DFT results

NaLiCl2 (space group P4/mmm, #123) by PBE+D3(BJ) (remark: doubtful: the cell and its end members may not have kept one structure) -> energy of mixing from NaCl and LiCl in the Fm-3m structure 41.96 meV/atom